First-principles data

compound, symmetry, case, expt., functional, remark, electron affinity [eV]
MgZnO2, -, "(11-20) film, about 8 Å thick ({110} on the underlying cubic axes), with Sn for the outermost Mg", -, PBEsol, -, 3.5
MgSiO3 ilmenite, -, "(11-20) face, 9.4 Å film", -, PBEsol, -, 2.9
Bi2Te3, "R-3m, rhombohedral", "two-dimensional (2D) nanosheet, 3 layers", Bi2Te3 (R-3m): electron affinity = 5.2 eV, LDA, -, 4.7
wurtzite SiGe, P63mc, "(11-20) surface, 5.9 Å film, hydrogen-capped", -, PBE, -, 2.9
InGaSSe, R3m, "sheet, 1 layer", -, PBE+D3(BJ), doubtful, 4.0
BiS2, "C2/m, monoclinic", "(001) face, 22.0 Å film", -, PBE, -, 3.9
SnPtS2Se2, Pm, "sheet, 2 layers", -, LDA, doubtful, 4.7
ST12 Ge, -, "(001) face, 7.1 Å film, hydrogen-capped", -, PBE, -, 3.7
CuPt-ordered InP0.5As0.5, -, "(11-20) face, 4.2 Å film", -, HSE06, -, 3.3
NiS, "P4_2/mmc, tetragonal", "(101) face, 8.5 Å film", -, LDA, -, 5.2
ordered In0.6Al0.4As, "R3m, rhombohedral", "(11-20) face, 4.2 Å film", -, r²SCAN+rVV10, -, 3.6
ZnInAlS4, "R3m, rhombohedral", "(11-20) face, 9.9 Å film", -, PBE, -, 4.4
rhombohedral MoS2, -, "two-dimensional (2D) nanosheet, 2 layers", MoS2 (P63/mmc): electron affinity = 4 eV, PBEsol, doubtful, 4.4
HfZrO4, P21/m, "(010) surface, 7.1 Å film", -, PBEsol, -, 2.4
MoSe2, -, two-dimensional (2D) nanosheet, -, PW91, -, 4.1
α-quartz GeO2, -, "(0001) face, 7.5 Å film", -, PBEsol, -, 5.2
ordered GaTe0.5Se0.5, "R3m, rhombohedral", "two-dimensional (2D) nanosheet, 3 layers", -, r²SCAN+D3(BJ), doubtful, 4.8
ordered PbS0.5Se0.5, "P4/mmm, tetragonal", "(110) face, 12.2 Å film", -, r2SCAN, -, 3.2
ordered Hg0.5Zn0.5Se0.5Te0.5, "R3m, rhombohedral", "(11-20) face, 6.6 Å film", -, r2SCAN, -, 4.1
Ga3AsSb2, P3m1, "(11-20) surface, 8.5 Å film", -, PBEsol, -, 4.0
ordered Sn0.75Ge0.25Se2, "P2/m, monoclinic", "two-dimensional (2D) nanosheet, 1 layer", -, r²SCAN+D3(BJ), -, 5.5
YSc2N3, "Immm, orthorhombic", "(001) face, 9.8 Å film", -, HSEsol, -, 3.2
ordered InAs0.5Sb0.5, "P3m1, trigonal", "(11-20) face, 6.8 Å film", -, HSE06, -, 4.0
wolframite-type ScNbO4, "P2/c, monoclinic", "(001) face, 5.1 Å film", -, PBE, -, 4.0